First-principles data

With r2SCAN, we obtain for Ba2TaMoO6 [Fm-3m] a volume of 13.8 A^3/atom.
Calculations on MnHfTi3N4 [P4/nmm] with r2SCAN yield a volume of 10.5 A^3/atom.